At2Br5Cl in Cm by SCAN+rVV10 → hole mass (harmonic mean over directions) 1.330 m_e, energy of mixing from AtCl3 and AtBr3 in the Cmc21 structure -2.369 meV/atom